DFT results

AlIn₃S₆ (space group R3, #146), Sn_Al center, 1 in 4
functional: PBE0
remark: doubtful: the moment doesn't fit the electron count, so bands are partly filled on this k-mesh
computed width of the largest electronic gap close to E_F: 1.437 eV
computed E_LUMO − E_HOMO: 0.000 eV
total magnetic moment per cell: 0.750 μ_B
largest local spin magnetic moment μ_spin: 0.153 μ_B

In₂TeSe (space group Cm, #8), two-dimensional structure, 1 layer
functional: DFT-LDA
effective mass of electrons: 0.16 mₑ

CdZnTe₂ (space group R3m, #160), V_Te⁰ center (next to 1 Cd and 3 Zn), 28-atom cell
functional: r2SCAN meta-GGA
computed width of the largest electronic gap close to E_F: 1.583 eV
computed E_LUMO − E_HOMO: 1.583 eV

In₃GaN₄ (space group C2/m, #12)
functional: GFN1-xTB (tight binding)
cell volume per atom: 13.4 Å³ per atom

InGaAsBi (space group R3m, #160), (11-20)-oriented surface, 4.4 Å film
functional: DFT (PBEsol)
surface energy γ: 0.38 J m⁻²

Zn₆WTeN₈ (space group Pm, #6)
functional: PET-OMat-S (machine-learned potential)
bulk elastic modulus: 133 GPa

InBNSb (space group P3m1, #156), (11-20)-oriented surface, 3.6 Å film
functional: DFT (PBEsol)
surface energy γ: 0.36 J m⁻²

Ge₃Si₃N₈ (space group R-3m, #166), V_N⁰ center (next to 3 Ge and 1 Si), 28-atom cell, from the pure elements
functional: LAK
remark: doubtful: it includes the strain energy of another functional's geometry
E_f: 4.44 eV

ZrTa4C5 (space group R-3m), B substituting for C (site 3 of 3), 5% B
functional: DFT (PBEsol)
unit-cell edge length a: 3.175 Å
unit-cell edge length c: 38.89 Å
average distance from the impurity site to the 6 nearest atoms: 2.254 Å
change in average atomic volume: 0.410 %

HfZrTi₂N₄ (space group C2/m, #12), V_Hf⁰ center, 32-atom cell, from the pure elements
functional: r2SCAN meta-GGA
E_f: 2.08 eV

GaS (space group R-3m, #166), two-dimensional structure, 1 layer
functional: PBE+D4
IP: 6.26 eV
experimental value: GaS (P63/mmc): ionisation energy = 6.5 eV

InBN2 (space group Cm)
functional: DFT (PBEsol)
cell volume per atom: 11.6 Å³ per atom